Calculated properties

hydroxylated α-Al2O3(1-102) (4.1 terminal OH/nm², 4.1 bridging OH/nm²), Cl atom (in Cl3Hf; bonded to Hf) of the adsorbed product of the step O-H* + HfCl4 → O-HfCl3* + HCl, 0.82 nm⁻² coverage by r2SCAN+rVV10 (remark: the product may have lower forms) => bond length Cl-Hf 2.36 Å, height above the adsorbate-free surface's top heavy atom 2.9 Å
hydroxylated m-HfO2(-111) with terminal and bridging OH coverages of 2.3 and 2.3 nm⁻², surface Hf atom (bonded to 6 O, and to C of the adsorbate; 1.5 Å below the adsorbate-free surface's top heavy atom) beside intact adsorbed InMe3, 0.76 nm⁻² coverage by PBEsol ΔSCF on r2SCAN+rVV10 geometries (remark: its lab check passed, but had no case like this; its calibration, in a metal, may not carry over; less sure for a transition metal in a compound) => core-level Hf 4f7/2 binding energy (from the vacuum level of the adsorbate-free surface, calibrated to one measured line) 20.93 eV
amorphous Ga-Zn oxide (Ga:Zn = 1:2), Ga atom (neighbours O at 1.87, 1.92 and 2.02 Å; H at 1.55 Å; nearest metal Zn at 2.82 Å; 1.55 Å from the defect) at an O vacancy holding one H (charge +1; as H on metal; the missing O was bonded to 2 Ga and 1 Zn; nearest metals Ga at 1.7 Å, Zn at 2.9 Å, Ga at 3.0 Å, Zn at 3.4 Å and Zn at 3.4 Å) by r²SCAN (remark: not checked against measurements; a learned potential made the glass; without the cell's charged background, about 0.2 eV higher per unit of positive charge; with the core hole its sign may differ) => initial-state Ga 1s binding-energy shift (relative to its element's mean in the defect-free film) 0.32 eV, initial-state Ga 1s binding-energy shift (relative to the same atom without the defect) -0.09 eV
amorphous In-Zn-O with In:Zn = 1:2, O atom (neighbours Zn at 2.09 Å (which has 4 O), In at 2.10 Å (5 O), In at 2.12 Å (6 O), Zn at 2.16 Å (4 O); 2.45 Å from the defect) at an O vacancy holding one H (charge -1; as H on metal; the missing O was bonded to 1 In and 2 Zn; nearest metals Zn at 1.8 Å, Zn at 2.0 Å, In at 2.2 Å, In at 3.2 Å and Zn at 3.3 Å) by HSE06 ΔSCF on r2SCAN geometries (remark: not checked against measurements; a learned potential made the glass; it may ionize in a larger cell; metals trap two of the electrons, and in HSE06 such forms are almost never as stable as charge +1; without the cell's charged background, about 0.2 eV higher per unit of positive charge) => core-level O 1s binding-energy shift (relative to its element's mean in the defect-free film) 0.31 eV
Ir(PF3)4* → Ir(PF3)3* + PF3* on Al/Ir-terminated IrAl(110) by rev-vdW-DF2 (remark: this method puts whole depositions too far uphill) => reaction energy (each species adsorbed separately) -2.21 eV
dried amorphous SiO2, with strained, exposed Si and 1.4 free OH per nm², B2H6 adsorbed, 1.45 nm² cell, gas at 10 Pa by transition-state theory on ωB97M-V//r2SCAN+rVV10 (remark: not checked against measurements; one patch of a glass that a learned potential made; the slab has a lower form) => log10 of the equilibrium fractional coverage by the intact molecule, ignoring reactions (250 °C) -6.8
c-Si, Pt_{Si}-Na_{i} associate, spin-polarized, total moment 0 μB at charge state +1 and 1 μB at charge state 0 by HSE (remark: the spin is unsure) => mass-weighted displacement ΔQ between the charge states (+1/0) 2.28 amu^½ Å, largest displacement of an atom between the charge states (+1/0) 0.15 Å
YRhB4 (Pbam), relaxed using the r2SCAN functional, c the shortest axis and b the longest by HSE06 + Boltzmann transport with a constant mean free path (remark: not checked against measurements) => transverse orbital magnetoresistance Δρ/ρ (averaged over three axes, with field times mean free path at 100 T nm) 1.4 %, transverse orbital magnetoresistance Δρ/ρ (averaged over three axes, with field times mean free path at 1000 T nm) 56 %, longitudinal orbital magnetoresistance Δρ/ρ (averaged over three axes, with field times mean free path at 100 T nm) 0.48 %, longitudinal orbital magnetoresistance Δρ/ρ (averaged over three axes, with field times mean free path at 1000 T nm) 9.7 %
Ti(NH2)I4 adsorbed on N/Ti-terminated TiN(100) by optB88-vdW//rev-vdW-DF2 (remark: the same calculation in rev-vdW-DF2 missed its lab check) => formation energy (against Ti(s), HI(g), NH3(g) and H2(g)) -9.07 eV
bare W(110) surface, reaction MoOF4 → MoF4* + O* at a full inhibitor layer of acetic acid (bound by AcOH → C2H3O2* + ½ H2; 7.4 per nm²), 1.48 nm² surface unit cell, gas-phase pressure of 10 Pa by transition-state theory on r2SCAN+rVV10 (remark: not checked against measurements; each molecule is taken to wait as the bound ion; from a constrained structure, not a true saddle; the inhibitors move aside, over an unknown barrier; with estimated vibrations) => log10 of the reverse rate constant in s⁻¹ (400 °C) -1.7
gaseous Ta(OH)2, name: dihydroxotantalum by ωB97M-V//ωB97X-D3(BJ) (remark: a ground state's spin is unsure) => electronic energy of the quartet relative to the doublet 0.27 eV
aqueous B(OH)2-OH, before any attack on the bond shown by the dash by B3LYP-D4/C-PCM => B-O distance (bond to the leaving group) 1.371 Å